Simulation summary

Hf2V [P-3m1]; r2SCAN+D4; formation energy 0.10 eV/atom
Mn1 P5 Sc3 Ti1 [P3m1, trigonal]; r2SCAN+rVV10; formation energy -1.36 eV/atom
BeGeW2Te6 [P-1]; r2SCAN+rVV10; formation energy -0.14 eV/atom
CsCl-type VMn; OFR2; formation energy -0.33 eV/atom
cadmium polonide (CdPo) [P6_3mc, hexagonal]; DFT-PBEsol; formation energy -0.18 eV/atom
Bi3NiO6 [P-1]; r2SCAN+U+rVV10; formation energy -1.24 eV/atom
F8 Se1 Ti1 [P2_12_12_1, orthorhombic]; r2SCAN+rVV10; formation energy -2.75 eV/atom
As6 Mo2 Sn1 Sr1 [P-1, triclinic]; DFT-r2SCAN; formation energy -0.40 eV/atom
H1 N1 Zr1 [F-43m, cubic]; DFT-r2SCAN; formation energy -1.29 eV/atom
calcium monouranate (CaUO4) [Pca2_1, orthorhombic]; DFT-r2SCAN; formation energy -3.42 eV/atom; vs observed: CaUO4 (R-3m): formation enthalpy -2002.3 kJ/mol, or -3.4587 eV/atom (298.15 K, solution calorimetry)
ZnInGeN3 [P3m1]; DFT-r2SCAN; formation energy 0.00 eV/atom
Pd2SeS [Pmc21]; r2SCAN+rVV10; formation energy -0.42 eV/atom